Computed values

amorphous In-Ga-Zn oxide (In:Ga:Zn = 5:1:6), H atom (neighbours Zn at 1.63 Å (which has 3 O), Zn at 1.65 Å (3 O); nearest O at 2.89 and 2.91 Å) at an O vacancy holding one H (charge -1; as H on metal; the missing O was bonded to 1 In and 2 Zn; nearest metals Zn at 1.9 Å, Zn at 2.0 Å, In at 2.4 Å, In at 2.7 Å and Zn at 2.8 Å)
functional: HSE06 on r2SCAN geometries
remark: such values missed their lab check, which had only other elements; a learned potential made the glass; metals trap two of the electrons, and in HSE06 such forms are almost never as stable as charge +1
²H QCC (C_Q): 0.088 MHz
asymmetry parameter of the nuclear quadrupole interaction: 0.21

restructured clean β-Si3N4(0001) after a surface chlorine uptake of 9.3 atoms nm⁻², simulation cell with a 1.50 nm² cross-section parallel to the surface
functional: r2SCAN+rVV10
remark: a rebuilt layer, which a real surface needn't reach
mean QTAIM (Bader) atomic charge in the starting surface, surface N subsequently bonded to 1 added Cl: -2.30 e
Q_Bader (mean, after modification) of surface N bonded to 1 added Cl: -1.65 e
average initial length of the N–Si back bonds left unbroken by the modification, for surface N atoms that bond to 1 added Cl: 1.695 Å
⟨d(N–Si)⟩ of the intact back bonds after modification for surface N bonded to 1 of the added Cl atoms: 1.740 Å

C vacancy with added 2 H near the interface of SiO2 on the polar faces of 4H-SiC, depth 3.8 Å in the 4H-SiC, SiO2 on Si-face (0001), interface 1
functional: HISS
remark: one site in one model; a metastable level in HSE06; the same calculation in HSE06 missed its lab check
0/-1 CTL referenced to the 4H-SiC VBM: 3.40 eV
-1/-2 CTL referenced to the 4H-SiC VBM: 3.41 eV

wurtzite BeO (P63mc), Re on Be's site
functional: r2SCAN meta-GGA
remark: this charge state isn't settled
nearest-neighbour distance d_NN of Re (neighbour: O), charge -2: 1.98 Å
magnitude of the Re displacement from its lattice site for defect charge -2: 0.30 Å

bare Si0.5Ge0.5(100), with buckled dimers (p(2×2)), intact adsorbed CO2, coverage 0.82 per nm²
functional: r2SCAN on r2SCAN+rVV10 geometries
remark: one random arrangement of the alloy
adsorbate-induced VL shift vs. the surface before adsorption: 0.61 eV

hafnium disilicide (HfSi2) (Cmcm, orthorhombic), freestanding 0.55 nm (001) film, 3-layer slab
functional: r2SCAN meta-GGA
remark: this method missed its lab check on elements' work functions
Φ: 4.35 eV

rutile GeO2 (P42/mnm) doped with F on 1.04% of the O sites (7.5×10²⁰ cm⁻³), periodically repeated neutral dopants, lattice constants fixed at the undoped r2SCAN values, no SOC
functional: LAK on r2SCAN geometries
remark: not checked against measurements
Fermi level position above the CBM: 0.864 eV

ordered ZnSe0.25S0.75 (P-43m, cubic), W dopant on a Zn site (W_Zn), atomically ordered alloy
functional: DD-RSH-CAM
remark: spin-orbit coupling matters here, and is left out; less sure for a partly filled d or f shell; a charge may not be stable
E(+3/+2) - E_VBM: 0.03 eV
E_CBM - E(+3/+2): 3.67 eV
E(-1/-2) - E_VBM: 3.70 eV
E_CBM - E(-1/-2): 0.00 eV

hydroxylated α-Al2O3(0001), with 15.3 bridging OH per nm², Al atom (in C6H14AlO2; bonded to 2 O, and to 3 O of the surface) of the adsorbed product of the step O-H* + Al(OiPr)3 → O-Al(OiPr)2* + iPrOH, coverage 0.73 per nm²
functional: PBEsol ΔSCF on r2SCAN+rVV10 geometries
remark: not checked against measurements; the product may have lower forms
core-level Al 2p3/2 binding-energy shift (relative to Al bonded to 3 O in gaseous Al(OiPr)3): -2.02 eV

ordered Hf0.5Zr0.5O2 (Pc, monoclinic), vacancy-Si pair (V_O–Si_Hf), polar orthorhombic phase, Hf and Zr in alternate (001) planes, charge +1, spin 1/2, on the O site with 2 Hf and 2 Zr at a mean 2.19 Å, about C1 symmetry, nucleus: O with 2 Hf at 2.14 to 2.20 Å and 2 Zr at 2.15 to 2.26 Å, 2.2 Å from the atom with the most spin
functional: DD-PBE0 on HSE06 geometries
remark: this charge is never the stable one
isotropic part of the ¹⁷O hyperfine tensor: -10.7 MHz
anisotropic ¹⁷O hyperfine coupling constant b (A∥ = a + 2b): -3.66 MHz
e²qQ/h for ¹⁷O: -1.27 MHz
site spin magnetisation (Voronoi-cell integration): 0.057 electrons

non-crystalline In–Ga–Zn oxide with [In]:[Ga]:[Zn] = 1:3:6, O atom (bonded to 1 In and 3 Zn; 2.57 Å from the defect) at an O vacancy holding one H (charge -1; as H on metal; the missing O was bonded to 1 In, 1 Ga and 2 Zn; nearest metals Zn at 1.5 Å, Ga at 1.7 Å, Zn at 2.0 Å, In at 2.6 Å and Ga at 3.5 Å)
functional: LAK on r2SCAN geometries
remark: such values missed their lab check; a learned potential made the glass; metals trap two of the electrons, and in HSE06 such forms are almost never as stable as charge +1
nuclear quadrupole coupling constant C_Q of ¹⁷O: -1.75 MHz

cyclo[C(CO)CHCHCHCH](ads) + O(ads) → cyclo[C(CO)CCHCHCH](ads) + OH(ads) on Pt(111)
functional: harmonic transition-state theory on rev-vdW-DF2
remark: this method missed its lab check on barriers
log10 of the forward rate constant in site⁻¹ s⁻¹ at 200 °C and unit coverages: -1.1
log10 of the forward rate constant in site⁻¹ s⁻¹ at 300 °C and unit coverages: 1.5
log10 of the forward rate constant in site⁻¹ s⁻¹ at 400 °C and unit coverages: 3.3
log10 of the reverse rate constant in s⁻¹ at 300 °C, per site at unit coverages: 6.3

aqueous conversion of [Fe(C10H13N2O8)(H2O)] (distorted octahedral, sextet, ligand bound by 2 amine N and 3 carboxyl O, protonated at carboxyl O) to [Fe(C10H13N2O8)] (octahedral, sextet, ligand bound by 2 amine N and 4 carboxyl O, protonated at carboxyl O), balanced by liquid water; ligand, in any protonation state: ethylenediaminetetraacetate
functional: ωB97M-V/SMD//B3LYP-D4 with no outer waters
remark: not checked against measurements
standard free energy change ΔG° at 25 °C: -3.4 kJ/mol

Ga-site vacancy close to the Al2O3/In0.5Ga0.5As(001) interface (As-terminated substrate), In0.5Ga0.5As side of interface 1 (upper As-terminated (001) face, against Al2O3), 5.4 Å deep, coordinated by 4 As
functional: r2SCAN meta-GGA
remark: one site in one model; the defect moves or rebonds away from this site; not converged with the cell's size; the same calculation in HSE06 missed its lab check
effective Hubbard correlation energy U of the defect at charge +1: 1.07 eV
effective Hubbard correlation energy U of the defect at charge 0: -0.38 eV
effective Hubbard correlation energy U of the defect at charge -1: 0.08 eV

ruthenium metal (Ru) (P63/mmc, hexagonal), molybdenum atoms randomly occupying ruthenium lattice sites, 6.2 defects per 100 lattice sites
functional: DFT (PBEsol)
Fermi-level DOS per atom: 0.77 states/(eV atom)

initially bare rutile GeO2(110), after adsorbing 8.4 HCl per nm², reaction HCl(g) → HCl(surface, split or whole), 1.07 nm² cell
functional: rev-vdW-DF2//r2SCAN+rVV10
remark: not checked against measurements; sensitive to the slab's thickness
mean reaction energy between zero coverage and this coverage: -0.80 eV
coverage-averaged reaction energy, 5.6 nm⁻² → this coverage: -0.31 eV

(CH3)3CNH2 on CO-precovered Ir(111) (7.8 CO/nm²), 1.03 nm² of surface per periodic cell
functional: rev-vdW-DF2
remark: this method missed its lab check on clean surfaces; the layer rearranges into a higher form than its reference, and a lower one may exist
surface binding energy of the adsorbate, E_b (negative if bound): -0.84 eV
adsorption energy relative to that on the clean surface (positive = destabilized): 0.74 eV

reaction MoCp(CO)2(NO)* + O* → Mo(cyclo[CCHCHCHCH])(CO)2(NO)* + OH* on Mo(111)
functional: harmonic transition-state theory on optB88-vdW//rev-vdW-DF2
remark: the same calculation in rev-vdW-DF2 missed its lab check on barriers; an adsorbate's ring lies on the surface, and has nearly left its metal; further bonds break past the saddle
log10 of the forward rate constant in site⁻¹ s⁻¹ at 200 °C and unit coverages: 1.1
log10 of the forward rate constant in site⁻¹ s⁻¹ at 300 °C and unit coverages: 3.1
log10 of the forward rate constant in site⁻¹ s⁻¹ at 400 °C and unit coverages: 4.6

indium(III) phosphide (InP), Ga dopant on a P site (Ga_P), charge 0, spin 1, about C3v symmetry, nucleus: In with 1 Ga at 2.54 Å and 3 P at 2.57 Å, 2.54 Å from the atom with the most spin
functional: PBEsol on HSE06 geometries
remark: the ground state is unsure; the isotropic part lacks core polarization
isotropic part of the ¹¹⁵In hyperfine interaction: -90.2 MHz
axial hyperfine parameter b for indium-115 (with A∥ = a + 2b): -0.69 MHz

elemental silicon (Si), S-Ge pair (S_Si–Ge_Si), overall spin moment 1 μB when the defect charge is +1, 0 μB when it is 0
functional: r2SCAN meta-GGA
remark: such barriers missed their lab check, and real ones can be far lower
classical activation energy for electron capture at charge +1, from the CC diagram: 0.62 eV
Marcus barrier for conduction-band electron capture by the +1 charge state: 0.18 eV

amorphous InGaZnO4 with a low mass density of 5.53 g cm⁻³, O atom (neighbours Zn at 1.83 Å (which has 3 O), Ga at 1.84 Å (4 O), In at 2.15 Å (6 O); 3.07 Å from the defect) at an O vacancy (charge +2; the missing O was bonded to 1 Ga and 3 Zn; nearest metals Ga at 2.3 Å, Zn at 2.6 Å, Zn at 3.1 Å, Zn at 3.5 Å and Ga at 3.6 Å), spectrum broadened by 1 eV, photon energies calibrated using the experimental ZnO peak
functional: LAK with a full core hole on r2SCAN geometries
remark: not checked against measurements; a learned potential made the glass
peak absorption cross section at the oxygen K edge (1st peak out of 2): 0.91 Mb
cross section at the 2nd of 2 maxima in the O K-edge NEXAFS: 0.95 Mb

a-GaZnO (Ga:Zn = 1:5), O atom (bonded to 5 Zn at 1.95 to 2.27 Å), defect-free quenched configuration #7
functional: r2SCAN meta-GGA
remark: such values missed their lab check; a learned potential made the glass; the sign means little, as η is near 1
nuclear quadrupole coupling constant C_Q of ¹⁷O: -3.21 MHz
asymmetry parameter of the nuclear quadrupole interaction: 0.94

4H-carborundum, C-Mg pair (C_i–Mg_Si), 4H polytype, charge +1, spin 1/2, on the quasi-cubic site of Si, about Cs symmetry, nucleus: Mg with 5 C at 1.89 to 2.11 Å and 3 Si at 2.32 to 2.55 Å, part of the defect, 1.91 Å from the atom with the most spin
functional: DD-PBE0 on HSE06 geometries
magnesium-25 quadrupole coupling constant eQV_zz/h: -26.0 MHz
site spin magnetisation (Voronoi-cell integration): 0.022 electrons

(NH2 + H)/AlN(10-10) at full coverage (one NH2 atop each surface Al, one H atop each surface N), gain peak (mostly the N-H stretch of NH bonded to three Al) in the infrared difference spectrum (after less before, reacting groups only, field normal to the surface, 20 cm-1 line width) of the step N-H* + N-Hf(NH2)3* → (N)2Hf(NH2)2* + NH3 (earlier: HfCl4 binds at N-H and loses Cl as HCl, then NH3 replaces the grafted group's Cl with NH2, releasing HCl (three times)), cell covering 0.9 square nanometres
functional: r2SCAN+rVV10
remark: not checked against measurements; the product may have lower forms
per-cell gain in infrared absorption intensity, given as that of one equally tall line: 9.1 km/mol